Within PBEsol with a finer k-mesh on r2SCAN+rVV10 geometries, a short-circuited metal-insulator-metal stack of Mo(110), monoclinic P21/c Hf0.5Zr0.5O2(001) and Mo(110) (8 cation planes thick, ordered alloy, clamped to the polar phase's lattice, twofold axis a along the polar phase's long axis, bcc Mo strained to fit the film, abrupt single-domain model) (remark: not checked against measurements) is found to have an energy relative to the same capacitor with a polar film of -23 meV per formula unit. Within LDA on r2SCAN+rVV10 geometries, a shorted capacitor of tetragonal (P42/nmc) ZrO2 (100) between Ti-ended TiN(111) electrodes (8 cation planes thick, clamped to the polar phase's lattice, pseudocubic indices, fourfold axis in the plane along the polar phase's long axis, rock-salt TiN strained to fit the film, abrupt single-domain model) (remark: not checked against measurements) is found to have an energy relative to the same capacitor with a polar film of 3 meV per formula unit. Within PBEsol with a finer k-mesh on r2SCAN+rVV10 geometries, a short-circuited metal-insulator-metal stack of Ru(0001), monoclinic P21/c ZrO2(001) and Ru(0001) (8 cation planes thick, clamped to the polar phase's lattice, twofold axis a along the polar phase's long axis, hcp Ru strained to fit the film, abrupt single-domain model) (remark: not checked against measurements; the electrode is strained by up to 5.5%) is found to have an energy relative to the same capacitor with a polar film of -41 meV per formula unit. a shorted capacitor of monoclinic (P21/c) HfO2 (001) between Si-ended CoSi2(001) electrodes (8 cation planes thick, clamped to the polar phase's lattice, twofold axis a along the polar phase's long axis, fluorite-type CoSi2 strained to fit the film, abrupt single-domain model) was studied in PBEsol on r2SCAN+rVV10 geometries (remark: not checked against measurements; the electrode is strained by up to 5.6%), where its energy relative to the same capacitor with a polar film equals -35 meV per formula unit and its part of the energy relative to the polar capacitor that comes from the two interfaces and the field equals 0.18 J/m². the Mo(110)/HfO2(100)/Mo(110) heterostructure in short circuit with HfO2 in the P42/nmc phase (8 cation planes thick, clamped to the polar phase's lattice, pseudocubic indices, fourfold axis in the plane along the polar phase's long axis, bcc Mo strained to fit the film, abrupt single-domain model) was studied in RPBE on r2SCAN+rVV10 geometries (remark: not checked against measurements), where its energy relative to the same capacitor with a polar film equals 86 meV per formula unit and its part of the energy relative to the polar capacitor that comes from the two interfaces and the field equals 0.01 J/m². Within PBEsol on r2SCAN+rVV10 geometries, a shorted capacitor of monoclinic (P21/c) ZrO2 (001) between Si-ended CoSi2(001) electrodes (8 cation planes thick, clamped to the polar phase's lattice, twofold axis a along the polar phase's long axis, fluorite-type CoSi2 strained to fit the film, abrupt single-domain model) (remark: not checked against measurements) is found to have an energy relative to the same capacitor with a polar film of -31 meV per formula unit and a part of the energy relative to the polar capacitor that comes from the two interfaces and the field of 0.14 J/m². Within r2SCAN+rVV10, a short-circuited metal-insulator-metal stack of Mo(110), monoclinic P21/c ZrO2(001) and Mo(110) (8 cation planes thick, clamped to the polar phase's lattice, twofold axis a along the polar phase's long axis, bcc Mo strained to fit the film, abrupt single-domain model) (remark: not checked against measurements) is found to have an energy relative to the same capacitor with a polar film of -7 meV per formula unit and a part of the energy relative to the polar capacitor that comes from the two interfaces and the field of 0.22 J/m². Within RPBE on r2SCAN+rVV10 geometries, a shorted capacitor of tetragonal (P42/nmc) Hf0.5Zr0.5O2 (100) between W(110) electrodes (8 cation planes thick, ordered alloy, clamped to the polar phase's lattice, pseudocubic indices, fourfold axis in the plane along the polar phase's long axis, bcc W strained to fit the film, abrupt single-domain model) (remark: not checked against measurements) is found to have an energy relative to the same capacitor with a polar film of 79 meV per formula unit and a part of the energy relative to the polar capacitor that comes from the two interfaces and the field of 0.15 J/m². Within RPBE on r2SCAN+rVV10 geometries, a short-circuited metal-insulator-metal stack of W(110), monoclinic P21/c HfO2(001) and W(110) (8 cation planes thick, clamped to the polar phase's lattice, twofold axis a along the polar phase's long axis, bcc W strained to fit the film, abrupt single-domain model) (remark: not checked against measurements) is found to have an energy relative to the same capacitor with a polar film of -56 meV per formula unit and a part of the energy relative to the polar capacitor that comes from the two interfaces and the field of 0.20 J/m². a shorted capacitor of tetragonal (P42/nmc) Hf0.5Zr0.5O2 (100) between Ti-ended TiN(111) electrodes (8 cation planes thick, ordered alloy, clamped to the polar phase's lattice, pseudocubic indices, fourfold axis in the plane along the polar phase's long axis, rock-salt TiN strained to fit the film, abrupt single-domain model) was studied in RPBE on r2SCAN+rVV10 geometries (remark: not checked against measurements; the reference film became distorted at an interface), where its energy relative to the same capacitor with a polar film equals 33 meV per formula unit and its part of the energy relative to the polar capacitor that comes from the two interfaces and the field equals -0.30 J/m². a shorted capacitor of monoclinic (P21/c) Hf0.5Zr0.5O2 (001) between Si-ended CoSi2(001) electrodes (8 cation planes thick, ordered alloy, clamped to the polar phase's lattice, twofold axis a along the polar phase's long axis, fluorite-type CoSi2 strained to fit the film, abrupt single-domain model) was studied in PBEsol on r2SCAN+rVV10 geometries (remark: not checked against measurements; the electrode is strained by up to 5.1%), where its energy relative to the same capacitor with a polar film equals -30 meV per formula unit and its part of the energy relative to the polar capacitor that comes from the two interfaces and the field equals 0.18 J/m².